DFT results

crystal	symmetry	theory	remark	result
CuAgB2S2Se2	C2	SG4	-	harmonic average of the effective mass of holes over crystal directions 0.753 m0
In4TlIBr4	Imm2	GGA-PBEsol	doubtful	harmonic average of the effective mass of holes over crystal directions 0.246 m0
Zn2STe	P3m1	GGA-PBEsol	doubtful: the gap is so narrow that the bands may be inverted	harmonic average of the effective mass of holes over crystal directions 0.217 m0
HfNa2Cl4Br2	I4/m	AM05	doubtful	harmonic average of the effective mass of holes over crystal directions 2.221 m0
W2PbBaO8	I-4m2	r²SCAN	doubtful	harmonic average of the effective mass of holes over crystal directions 1.708 m0
Rb2PN5	Fmmm	GGA-PBEsol	doubtful	harmonic average of the effective mass of holes over crystal directions 2.326 m0
ordered Mg0.5Cd0.25Zn0.25O	P-42m	GGA-PBEsol	-	harmonic average of the effective mass of holes over crystal directions 0.716 m0; Voigt–Reuss–Hill shear modulus 34.52 GPa; Young's modulus (Voigt–Reuss–Hill average) 94.64 GPa; stiffness matrix element C11 147.1 GPa; stiffness matrix element C12 111.7 GPa
MgBa2O2Cl2	C2/m	DFT-LDA	-	harmonic average of the effective mass of holes over crystal directions 2.109 m0
MgSbSeSI	C2/m	AK13	-	harmonic average of the effective mass of holes over crystal directions 1.401 m0
Cs2SeF4Cl2	I4/m	SG4	-	harmonic average of the effective mass of holes over crystal directions 3.811 m0
SrKCO3F	P-6m2	GGA-PBEsol	doubtful	harmonic average of the effective mass of holes over crystal directions 1.795 m0
Zn3Cd3SeTe5	P3m1	GGA-PBEsol	doubtful: the gap is so narrow that the bands may be inverted	harmonic average of the effective mass of holes over crystal directions 0.163 m0